DFT results

O-deficient antipolar orthorhombic (Pbca) Hf0.25Zr0.75O2 with 3.12% of the O sites vacant, uncompensated, unstressed, disorder represented by a single Zr24Hf8O62 quasirandom cell by DFT (r2SCAN) (remark: not checked against measurements) -> shortest edge of the pseudocubic cell 5.038 Å, middle edge of the pseudocubic cell 5.071 Å, longest edge of the pseudocubic cell 5.259 Å
amorphous indium gallium zinc oxide with an atomic ratio of In:Ga:Zn = 5:1:3, In atom (with a share of the trapped electrons; neighbours O at 2.09, 2.12 and 2.24 Å; nearest metal In at 2.98 Å; 1.62 Å from the defect) at an O vacancy (charge 0; the missing O was bonded to 2 In, 1 Ga and 1 Zn; nearest metals In at 1.6 Å, In at 2.0 Å, Zn at 2.5 Å, Ga at 2.8 Å and Zn at 3.6 Å) by LAK on r2SCAN geometries (remark: such values missed their lab check, which had only other elements; a learned potential made the glass) -> quadrupole coupling C_Q of ¹¹⁵In 238 MHz, field-gradient asymmetry η 0.81
the intermediate in the aqueous cleavage of the Si-O bond of SiH(OSiH3)2-OSiH3 (a cluster model of hydrogen silsesquioxane) by F⁻, 3 further explicit waters, etchant at 1 mol/L, associative path; at this point: adduct by ωB97M-V/SMD//B3LYP-D4 -> Si-O Wiberg bond order (bond to the leaving group) 0.51, intrinsic atomic orbital charge on the central Si 1.64 e, intrinsic atomic orbital charge on the leaving O -1.01 e, Si-F Wiberg bond order (new bond) 0.43
V_O containing one H in amorphous In_3Ga_2Zn_1O_x, charge -1, with H bonded to Ga at 1.66 Å, Zn at 1.83 Å, In at 2.30 Å, and 2.43 Å from the nearest O by DFT (r2SCAN) (remark: a learned potential made the glass; this method's wavenumbers just missed their lab check) -> highest harmonic wavenumber of H 1626 cm-1, Bader charge of H -0.49 e
fluorinated (-111) surface of monoclinic ZrO2 with 18.0 F atoms per nm², ligand transfer F* + GeCl4 → Cl* + GeFCl3, which hands Cl to a top Zr atom (originally bonded to 5 F and 3 O), 1.33 nm² supercell by rev-vdW-DF2//r2SCAN+rVV10 (remark: not checked against measurements; the starting site has a lower form; the surface is metastable, as it has a lower form) -> adsorption energy before reaction (negative if bound) -0.36 eV, reaction energy (from the separated reactants to the separated products) 0.52 eV, reaction energy (from the separated reactants to the adsorbed products, before desorption) 0.56 eV, desorption energy of the gaseous product -0.05 eV
reaction HI* + O* → OH* + I* on Si-terminated MnP-type RhSi(011) (axes b < a < c) by harmonic transition-state theory on rev-vdW-DF2 (remark: this method missed its lab check on barriers; probably too high; no saddle, as the path falls straight to the products) -> log10 of the backward rate constant in s⁻¹ (300 °C, per site at unit coverages) -6.1
cyclo[CH(SiCl3)CHCHCHCH] adsorbed on Si-terminated CoSi2(111) by r2SCAN+rVV10//rev-vdW-DF2 (remark: the same calculation in rev-vdW-DF2 missed its lab check on binding energies) -> harmonic free energy of adsorption at 10 Pa (200 °C) 0.52 eV, harmonic free energy of adsorption at 10 Pa (300 °C) 0.80 eV, harmonic free energy of adsorption at 10 Pa (400 °C) 1.07 eV
O substituting for N in a stack of amorphous Ta2O5 sandwiched between TiN(001) electrodes, outermost electrode layer at interface 1, site coordinated by 1 Ta + 5 Ti, 8.6×10¹³ cm⁻² by hybrid DFT (HSE06) (remark: one site in one model) -> Bader charge of the O atom -1.47 e
wurtzite-structure Zn0.67Mg0.33O with 16.7% of its cation sites occupied by Be, unstressed, disorder represented by a single Zn24Mg16Be8O48 quasirandom cell by DFT (LDA) (remark: not checked against measurements) -> lattice constant a 3.117 Å, lattice constant c 4.969 Å
(2×2)-O_hcp/Ru(0001) at θ_O = 0.25, C atom (in CH3; bonded to 3 H, and to Ru of the surface) of the adsorbed product of the step Pt(MeCp)Me3 → Pt(MeCp)Me2* + Me*, surface coverage 0.99 nm⁻² by RPBE ΔSCF on r2SCAN+rVV10 geometries (remark: its lab check passed, but had no case like this; the product may have lower forms) -> core-level C 1s binding energy (from the Fermi level, calibrated to one measured line) 282.66 eV
wet-etch step in which HF in water breaks the Ge-O bond of the SiGe cluster model GeH2(SiH3)-OH, plus 3 explicit H2O, etchant conc. 1 M, proceeding associatively by ωB97M-V/C-PCM//B3LYP-D4 (remark: this method missed its lab check; no saddle was found, so a constrained structure stands in for it) -> Gibbs energy of the second transition state relative to the separated reactants (Ge-O breaks, 25 °C) 16.2 kJ/mol
LiPd2Tl in I4/mmm, at the r2SCAN equilibrium geometry by r2SCAN with spin–orbit coupling + Boltzmann transport with a constant relaxation time (remark: the same calculation in r2SCAN missed its lab check on Hall coefficients for a constant mean free path; the mean Hall coefficient's sign depends on the scattering that is assumed; so anisotropic that a polycrystal's value can lie far from the mean) -> ordinary weak-field Hall coefficient at 295 K (negative if electron-like) (field along a) -0.879 ×10⁻¹⁰ m³/C, ordinary weak-field Hall coefficient at 295 K (negative if electron-like) (field along c) 0.978 ×10⁻¹⁰ m³/C, ordinary weak-field Hall coefficient at 295 K (negative if electron-like) (averaged over directions) -0.260 ×10⁻¹⁰ m³/C